- abstraction reaction GeH4 + CF3 → GeH3 + CHF3 in the gas phase: transition-state theory with Eckart tunneling on ωB97M-V//ωB97X-D3(BJ) log10 of the reaction probability per collision (100 °C, high-pressure limit) -4.3, log10 of the reaction probability per collision (200 °C, high-pressure limit) -4.0, log10 of the reaction probability per collision (300 °C, high-pressure limit) -3.8, log10 of the reaction probability per collision (400 °C, high-pressure limit) -3.6
- gas-phase ligand exchange between RuF5 and GeH4 to form RuHF4 and GeH3F: transition-state theory with Eckart tunneling on ωB97M-V//ωB97X-D3(BJ) (remark: not checked against measurements; overstated, as the saddle lies below the reactants) log10 of the reaction probability per collision (100 °C, high-pressure limit) 0.0, log10 of the reaction probability per collision (200 °C, high-pressure limit) -0.1, log10 of the reaction probability per collision (300 °C, high-pressure limit) -0.3, log10 of the reaction probability per collision (400 °C, high-pressure limit) -0.6
- gas-phase ligand exchange between VCl4 and Si2H6 to form VHCl3 and SiH3SiH2Cl: transition-state theory with Eckart tunneling on ωB97M-V//ωB97X-D3(BJ) (remark: not checked against measurements) log10 of the reaction probability per collision (100 °C, high-pressure limit) -18.9, log10 of the reaction probability per collision (200 °C, high-pressure limit) -15.8, log10 of the reaction probability per collision (300 °C, high-pressure limit) -13.9, log10 of the reaction probability per collision (400 °C, high-pressure limit) -12.4